Calculated properties

ordered Hf0.5Zr0.5O2 (Pc), N_O, on the O site with 2 Hf + 2 Zr neighbours at a mean 2.19 Å, net spin 1 μB at charge 0 and 0 μB at charge -1, in a metastable form at charge 0
functional: HISS
remark: one charge is never the lowest (negative U); such values missed their lab check
vertical emission energy for radiative capture of an electron by the defect in charge state 0: 2.96 eV
Franck-Condon photoionization energy for electron release from charge -1: 5.63 eV

monoclinic HfO2 (P21/c), vacancy of Hf next to a vacancy of O, on the O site with 3 Hf neighbours at a mean 2.08 Å, net spin 2 μB at charge +2 and 1 μB at charge +1
functional: HISS
remark: such values missed their lab check
vertical emission energy for radiative capture of an electron by the defect in charge state +2: 3.86 eV

4H-SiC (P63mc), vanadium (V, which isn't a vacancy) on Si's site next to a vacancy of Si, on the hexagonal site of Si and the quasi-cubic site of Si, net spin 0 μB at charge +1 and 1 μB at charge 0, in a metastable form at charge +1
functional: HSE06 hybrid DFT
remark: the same atoms are lower as another defect; the spin is unsure; may be a broken-symmetry spin state; such energies were too low in their lab check
vertical emission energy for radiative capture of an electron by the defect in charge state +1: 2.79 eV
vertical photoionisation energy for hole release from charge state +1: 0.35 eV

cubic BAs, Cr_B, net spin 2 μB at charge +1 and 3 μB at charge 0
functional: r2SCAN meta-GGA
remark: may be a broken-symmetry spin state; such energies were too low in their lab check
vertical emission energy for radiative capture of an electron by the defect in charge state +1: 0.90 eV
Franck-Condon photoionization energy for electron release from charge 0: 1.27 eV
vertical emission energy for radiative hole capture at charge state 0: 0.11 eV
vertical photoionisation energy for hole release from charge state +1: 0.47 eV